When a boron dopant on a tellurium site (B_Te) in α-Sb2Te3 (at the 6c position, 3 × Sb at ⟨d⟩ = 3.00 Å) is calculated with HSE06, the distance between B and its nearest neighbor Sb in the -1 charge state is 2.29 Å, the B displacement from the ideal lattice site, charge state -1 is 2.13 Å, the distance between B and its nearest neighbor Te in the -3 charge state is 2.27 Å and the B displacement from the ideal lattice site, charge state -3 is 1.95 Å.